Computed values

## SnHgCu₂S₂Te₂ (space group Fmm2)
hybrid DFT (HSE06) results
remark: doubtful
theoretical band gap: 0.37 eV

## manganese trifluoride (space group Pm-3m)
DFT (PBEsol) results
remark: without LO-TO splitting
highest optical phonon frequency at Γ: 512 cm^-1

## Mg₄RbP₂Sb (space group P4/mmm)
DFT (r2SCAN) results
V/N: 26.9 A^3/atom

## Ga2TeSe (space group P-6m2), -2.4% uniaxial strain along [11-20]
rVV10 results
remark: without LO-TO splitting
highest optical phonon frequency at Γ: 277 cm^-1

## InNb₄SiC₂ (space group P-6m2)
MACE-MPA-0 (machine-learned potential) results
elastic constant C44: 95.63 GPa
Poisson's ratio νH in the Hill approximation: 0.290
polycrystalline P-wave velocity: 6.076 km s⁻¹
transverse elastic wave velocity in the polycrystal: 3.307 km s⁻¹
Debye temperature from elastic wave velocities: 444.6 K

## Sr₂Ba₂P₂O (space group I4/mmm), under biaxial strain of +2% in the (001) plane
PBEsol+D3(BJ) results
lowest zone-center optical phonon frequency (negative if imaginary): 31.49 cm^-1

## ordered Cd₀.₇₅Zn₀.₂₅S₀.₇₅Te₀.₂₅ (space group R3m)
PET-MAD-S 1.6 (machine-learned potential) results
remark: without LO-TO splitting
highest optical phonon frequency at Γ: 275 cm^-1

## Hg₂ZnSeTe₂ (space group P3m1)
DFT (LDA) results
remark: without LO-TO splitting
highest optical phonon frequency at Γ: 192 cm^-1

## ruthenium diboride (space group Pmmn), under biaxial strain of -0.5% in the (100) plane
DFT (PBEsol) results
remark: without LO-TO splitting
highest optical phonon frequency at Γ: 839 cm^-1

## Sc3Ga2N5 (space group R-3m)
WC results
theoretical band gap: 0.88 eV

## ZnSrBaGe (space group R3m)
DFT (PBEsol) results
remark: without LO-TO splitting
highest optical phonon frequency at Γ: 222 cm^-1

## La₃Sb₂Se (space group P-3m1)
hybrid DFT (HSE06) results
remark: doubtful: the k-mesh, or the interpolation on it, may be too coarse
density of electronic states g(E) within roughly 0.2 eV on either side of the Fermi level: 0.312 states/eV per atom

## In₃Hg₂Na₃Te₈ (space group P-4)
hybrid DFT (HSE06) results
V/N: 37.6 A^3/atom

## GaNi₄Zr (space group F-43m)
PET-OMat-S (machine-learned potential) results
shear modulus (VRH average): 61.13 GPa
polycrystalline Young's modulus (Hill): 162.9 GPa
elastic constant C11: 217.7 GPa
elastic constant C12: 133.7 GPa
elastic constant C44: 78.63 GPa
Poisson's ratio νH in the Hill approximation: 0.332

## Te₃SeO₈ (space group C2)
DFT (PBEsol) results
theoretical band gap: 2.86 eV

## Nb3Mo2Co (space group P4/mmm)
HSE12 results
V/N: 15.7 A^3/atom